First-principles data

Compound, System, Theory, Remark, Result
NH2-covered Al-terminated Al3Ta(110), periodic surface cell of 1.4 square nanometres, rev-vdW-DF2, not checked against measurements; the surface itself rearranges, "integral formation energy per adsorbate at 8.6 nm⁻², NH3(g)/H2(g) references -0.84 eV; integral formation energy per adsorbate at 11.5 nm⁻², NH3(g)/H2(g) references -0.74 eV; integral formation energy per adsorbate at 12.9 nm⁻², NH3(g)/H2(g) references -0.67 eV"
atomic P adlayer on Co/Si-terminated CoSi2(110), periodic surface cell of 1.21 square nanometres, rev-vdW-DF2, not checked against measurements; the surface itself rearranges, "integral formation energy per adsorbate at 16.5 nm⁻², PH3(g)/H2(g) references -0.45 eV"
adsorbed layer of Sc atoms on Al/Sc-terminated Al3Sc(111), periodic surface cell of 1.16 square nanometres, RPBE//rev-vdW-DF2, not checked against measurements; lies above a mixture of thinner and denser layers in rev-vdW-DF2; the program warned about an electronic state, "average formation energy per adsorbate at a coverage of 3.4 nm⁻², relative to bulk Sc 0.27 eV; average formation energy per adsorbate at a coverage of 5.2 nm⁻², relative to bulk Sc 0.22 eV"
an adlayer of (CH3)3CN on Si-terminated tetragonal MoSi2(112), 1.65 nm² cell, RPBE//rev-vdW-DF2, "not checked against measurements; the surface itself rearranges; at best metastable in rev-vdW-DF2; a forced packing, past saturation", "average formation energy per adsorbate at a coverage of 4.8 nm⁻², relative to gas-phase CH4, NH3 and H2 5.28 eV"
adsorbed HCOO on the (0001) surface of ruthenium, periodic surface cell of 1.02 square nanometres, RPBE//rev-vdW-DF2, "a forced packing, past saturation", "average formation energy per adsorbate at a coverage of 11.8 nm⁻², relative to gas-phase H2O, CH4 and H2 3.04 eV"
adlayer of EtCp on Ir(111), periodic surface cell of 1.61 square nanometres, rev-vdW-DF2, "not checked against measurements; a forced packing, past saturation", "integral formation energy per adsorbate at 4.3 nm⁻², CH4(g)/H2(g) references 6.39 eV"
MeCp overlayer on Rh(111), periodic surface cell of 1.57 square nanometres, rev-vdW-DF2, not checked against measurements, "integral formation energy per adsorbate at 0.6 nm⁻², CH4(g)/H2(g) references 3.98 eV; integral formation energy per adsorbate at 1.3 nm⁻², CH4(g)/H2(g) references 4.05 eV; integral formation energy per adsorbate at 1.9 nm⁻², CH4(g)/H2(g) references 4.11 eV; integral formation energy per adsorbate at 2.5 nm⁻², CH4(g)/H2(g) references 4.18 eV; integral formation energy per adsorbate at 3.2 nm⁻², CH4(g)/H2(g) references 4.83 eV"
adlayer of Cp on Ni/Si-terminated NiSi(010) (axes b < a < c), periodic surface cell of 1.73 square nanometres, RPBE//rev-vdW-DF2, not checked against measurements; at best metastable in rev-vdW-DF2, "integral formation energy per adsorbate at 4.6 nm⁻², CH4(g)/H2(g) references 7.23 eV"
NH2* on Al-terminated θ-CuAl2(001), periodic surface cell of 1.46 square nanometres, rev-vdW-DF2, "not checked against measurements; the surface itself rearranges; at best metastable in rev-vdW-DF2; may be far too high, as forms that rebuild the surface were set aside", "integral formation energy per adsorbate at 14.4 nm⁻², NH3(g)/H2(g) references -0.62 eV"
N(CH3)2 adlayer on the N/Ti-terminated TiN(100) surface, periodic surface cell of 1.07 square nanometres, r2SCAN+rVV10//rev-vdW-DF2, "not checked against measurements; the surface itself rearranges; a forced packing, past saturation", "average formation energy per adsorbate at a coverage of 7.5 nm⁻², relative to gas-phase CH4, NH3 and H2 2.78 eV"
an adlayer of Cp on Si-terminated TaSi2(10-12), 2.04 nm² cell, RPBE//rev-vdW-DF2, not checked against measurements, "integral formation energy per adsorbate at 3.9 nm⁻², CH4(g)/H2(g) references 7.20 eV; integral formation energy per adsorbate at 4.9 nm⁻², CH4(g)/H2(g) references 7.49 eV"
an adlayer of atomic I on Si-terminated PtSi(011) (axes b < a < c), 1.58 nm² cell, r2SCAN+rVV10//rev-vdW-DF2, not checked against measurements, "E_f per adsorbate at 0.6 nm⁻² (average, referenced to I2(g)) -1.84 eV; E_f per adsorbate at 2.5 nm⁻² (average, referenced to I2(g)) -1.87 eV; E_f per adsorbate at 3.8 nm⁻² (average, referenced to I2(g)) -1.88 eV; E_f per adsorbate at 5.1 nm⁻² (average, referenced to I2(g)) -1.89 eV; E_f per adsorbate at 5.7 nm⁻² (average, referenced to I2(g)) -1.70 eV; E_f per adsorbate at 6.3 nm⁻² (average, referenced to I2(g)) -1.56 eV"